Calculations on a Co-on-Zn substitution (Co$_{\mathrm{Zn}}$) in ordered ZnTe$_{0.75}$Se$_{0.25}$ [P$\bar{4}$3m, cubic] with r2SCAN+rVV10 with HSE06 band edges yield a trap level E$_t$ − E$_v$ (0/-) of 1.41 eV and a trap depth E$_c$ − E$_t$ (0/-) of 0.68 eV.
With r²SCAN, we obtain for a random alloy of GdTa0.875Nb0.125O4 [C2/c] an enthalpy of formation of -3.50 eV atom⁻¹.
Calculations on Mg$_8$ZnN$_6$ [P6$_3$/mcm, hexagonal] with r²SCAN yield a Zn–N nearest-neighbor distance of 1.96 Å and a Mg–N nearest-neighbor distance of 1.99 Å.
Calculations on an Al-on-Mg substitution (Al$_{\mathrm{Mg}}$) in 6H-RbMgF$_3$ (site 4f at 1/3 2/3 0.65, in the growth that favours it most) with r2SCAN with HSE06 band edges (remark: further charges may be stable) yield a formation energy with the Fermi level at midgap of -1.41 eV.
Calculations on H in an interstitial position (H$_{\mathrm{i}}$) in yttrium aluminium monoclinic (Y$_4$Al$_2$O$_9$) (in the growth that favours it most) with r2SCAN with HSE06 band edges yield a formation energy with the Fermi level at midgap of 0.70 eV.
Calculations on the (010) surface plane of C$_4$H$_3$KN$_2$O$_4$ [C2/c, monoclinic] (O-terminated, with C beneath) with r2SCAN+rVV10 yield an out-of-plane displacement of outer oxygen atoms (positive away from the slab centre) of -0.45 Å.
Calculations on Fe4CaBaO8 (10-10) [P-31m, no. 162] (BaCaO2-terminated, with Fe2O3 beneath and, on the other side, Fe2O3-terminated, with Fe2O3 beneath) with r2SCAN+U yield an averaged surface energy E$_{surf}$ of 1.29 J/m2, an offset of occupied surface levels above the VB edge of 0.89 eV, an energy of the lowest unoccupied surface state below the CBM of 0.52 eV and a directionally averaged mean tensile surface stress f of 0.4 N/m.
With r²SCAN, we obtain for the Ga–Sn exchange defect in La$_3$Ga$_5$SnO$_{14}$ [P321, trigonal] (charge: 0) an antisite pair formation energy (nearby sites) of 0.63 eV.